Compound & Space group & Case & Functional & Result \\
\hline
HfNbO4 & No. 119 & - & PBE & density of states N(E) averaged over approximately EF ± 0.2 eV 0.750 states/eV per atom \\
rock-salt ZrN & - & - & WC & density of states N(E) averaged over approximately EF ± 0.2 eV 0.329 states/eV per atom; avg. Fermi velocity vF 10.29 10⁵ m/s \\
Ta6CN2 & No. 12 & - & r²SCAN & density of states N(E) averaged over approximately EF ± 0.2 eV 0.402 states/eV per atom \\
La2RuAlO6 & No. 123 & under 8 GPa & AM05 & density of states N(E) averaged over approximately EF ± 0.2 eV 0.271 states/eV per atom \\
InAgSn2O6 & No. 121 & - & PBE & density of states N(E) averaged over approximately EF ± 0.2 eV 0.042 states/eV per atom \\
RuNi2Sn & No. 225 & - & RPBE & density of states N(E) averaged over approximately EF ± 0.2 eV 1.426 states/eV per atom; avg. Fermi velocity vF 1.478 10⁵ m/s \\
WReSTe3 & P3m1 & - & rev-vdW-DF2 & density of states N(E) averaged over approximately EF ± 0.2 eV 0.579 states/eV per atom \\
CdI2-type PtSe2 & - & -0.75% (0001) biaxial strain & LDA & density of states N(E) averaged over approximately EF ± 0.2 eV 0.248 states/eV per atom; avg. Fermi velocity vF 4.890 10⁵ m/s; strain energy 1.601 meV/atom; average in-plane stress (tensile positive) -1.626 GPa \\